Computed values

Formula & Symmetry & Functional & Modulus of rigidity [GPa] & Young modulus [GPa] \\
\hline
Ti2Te3S & C2/m & r²SCAN+rVV10 & 19 & 46 \\